## pristine (001) facet of m-HfO2, surface Hf atom (bonded to 6 O, and to Cl of the adsorbate; 1.1 Å below the adsorbate-free surface's top heavy atom; one of 2 alike) beside intact adsorbed Si2Cl6, θ = 0.95 nm⁻²
r²SCAN ΔSCF on r²SCAN+rVV10 geometries results
remark: its lab check passed, but had no case like this; the surface is metastable, as it has a lower form; its calibration, in a metal, may not carry over; at best metastable, as a reacted form is lower; less sure for a transition metal in a compound
binding energy E_b of the hafnium 4f7/2 level with respect to the vacuum level of the surface without adsorbates (calibrated to one measured line): 22.34 eV